First-principles data

Formula & Space group & System & Theory & Remark & Electron affinity [eV] \\
\hline
S$_4$Tm$_2$Zn (110) surface & No. 62 & top layer 2 S, then ZnS$_2$, from the bulk band edges & HSE & 4f levels left out & 3.7 \\
kesterite Ag$_2$SnTe$_4$Zn (001) surface & - & top layer a half-occupied layer of AgZn, then 2 Te, from the bulk band edges & r²SCAN+rVV10 & - & 4.6 \\